{"compound": "ZrTiPd", "space_group": "I4mm", "method": "DFT-r2SCAN", "spectral width of the hyperbolic regime [eV]": 0.00, "⟨ε2^inter⟩ (800–2500 nm)": 40}
{"compound": "LaYSc6", "space_group": "P-6m2", "method": "DFT-r2SCAN", "per-atom electron population of the occupied La(5d) states": 3.0, "band center ε_5d − EF of occupied La states [eV]": -1.19, "per-atom electron population of the occupied La(4f) states": 0.1, "band center ε_4f − EF of occupied La states [eV]": -0.51, "per-atom electron population of the occupied Y(4d) states": 2.3, "band center ε_4d − EF of occupied Y states [eV]": -1.01}
{"compound": "La3PdCu2In3", "space_group": "P-62m", "method": "DFT-r2SCAN", "bulk modulus B [GPa]": 71}
{"compound": "PtGeTe", "space_group": "Pbca", "method": "DFT-r2SCAN", "average Bader volume per Pt atom [Å^3]": 21.8, "average Bader volume per Ge atom [Å^3]": 16.2, "average Bader volume per Te atom [Å^3]": 25.8}